r2SCAN meta-GGA predicts that hydrogen interstitial (H_i) in a-In-W-Zn-O with In:W:Zn = 3:1:2 (number of atoms: 155, sample index: 6, Fermi level: CBM, reference: ½H2) (remark: a learned potential made the glass; not checked against measurements) has a formation energy E^f[X^q] of the lowest-energy site, q = +1 of -0.79 eV and a defect formation energy at the lowest-energy site (q = -1, only the hydride counted for q = -1) of -0.21 eV.